DFT results

Compound  Space group  Method  Result
LaRuGa  Pnma  r²SCAN  average La Bader charge 1.24 e; average Ru Bader charge -1.06 e; average Ga Bader charge -0.19 e
YScRuRh  F-43m  r²SCAN  average Y Bader charge 1.54 e; average Sc Bader charge 1.53 e; average Ru Bader charge -1.50 e; average Rh Bader charge -1.57 e
Li2Mo3S4  P1  r²SCAN  average Li Bader charge 0.89 e; average Mo Bader charge 0.94 e; average S Bader charge -1.16 e
NaPuO(AsO4)  C2/c  r2SCAN+U  average Na Bader charge 0.91 e; average Pu Bader charge 2.53 e; average As Bader charge 2.84 e; average O Bader charge -1.25 e
TlAg2TcCl8  P-1  r2SCAN+rVV10  average Tl Bader charge 1.02 e; average Ag Bader charge 0.64 e; average Tc Bader charge 1.69 e; average Cl Bader charge -0.50 e
Pd2AgGa8  C2/m  r²SCAN  average Pd Bader charge -0.77 e; average Ag Bader charge -0.27 e; average Ga Bader charge 0.23 e
La4Pd2Au5  P2/m  r²SCAN  average La Bader charge 1.61 e; average Pd Bader charge -0.89 e; average Au Bader charge -0.93 e
K3RhO3  P-1  r²SCAN  average K Bader charge 0.82 e; average Rh Bader charge 0.84 e; average O Bader charge -1.10 e
Ca3PdGa3Sn2  P-62m  r²SCAN  average Ca Bader charge 1.35 e; average Pd Bader charge -1.05 e; average Ga Bader charge -0.19 e; average Sn Bader charge -1.22 e
Na2LaReN4  Pmn21  r²SCAN  average Na Bader charge 0.85 e; average La Bader charge 1.96 e; average Re Bader charge 2.24 e; average N Bader charge -1.48 e
Hf5ZnSb3  P6_3/mcm  r²SCAN  average Hf Bader charge 1.15 e; average Zn Bader charge -1.14 e; average Sb Bader charge -1.54 e
Y6Ru5Pd  Immm  r²SCAN  average Y Bader charge 1.53 e; average Ru Bader charge -1.55 e; average Pd Bader charge -1.39 e
VFe2Rh5  Pbam  r²SCAN  average V Bader charge 1.27 e; average Fe Bader charge 0.72 e; average Rh Bader charge -0.54 e
Mo3Mn8Si8  Pnma  r²SCAN  average Mo Bader charge 0.35 e; average Mn Bader charge 0.36 e; average Si Bader charge -0.49 e
Na2CuHgCl6  P1  r2SCAN+U+rVV10  average Na Bader charge 0.88 e; average Cu Bader charge 1.01 e; average Hg Bader charge 0.92 e; average Cl Bader charge -0.62 e
Ag4BiSb  F-43m  r²SCAN  average Ag Bader charge -0.07 e; average Bi Bader charge 0.29 e; average Sb Bader charge 0.00 e
Hf3Mn2Fe7  R-3m  r²SCAN  average Hf Bader charge 1.42 e; average Mn Bader charge -0.19 e; average Fe Bader charge -0.55 e
TaW14Mo  Cmmm  r²SCAN  average Ta Bader charge 0.80 e; average W Bader charge -0.07 e; average Mo Bader charge 0.13 e
TlPrMo2O8  Pbcn  r²SCAN  average Tl Bader charge 0.88 e; average Pr Bader charge 2.34 e; average Mo Bader charge 2.73 e; average O Bader charge -1.08 e
La3Ag2Au4  C2/m  r²SCAN  average La Bader charge 1.61 e; average Ag Bader charge -0.45 e; average Au Bader charge -0.98 e
CePaN2  R-3m  r²SCAN  average Ce Bader charge 1.43 e; average Pa Bader charge 2.13 e; average N Bader charge -1.78 e
CoNiZn2  Cmmm  r²SCAN  average Co Bader charge -0.09 e; average Ni Bader charge -0.21 e; average Zn Bader charge 0.15 e
PbZrGeO5  C2/c  r²SCAN  average Pb Bader charge 1.47 e; average Zr Bader charge 2.72 e; average Ge Bader charge 2.46 e; average O Bader charge -1.33 e
La2AuZn2  C2/m  r²SCAN  average La Bader charge 1.32 e; average Au Bader charge -1.38 e; average Zn Bader charge -0.63 e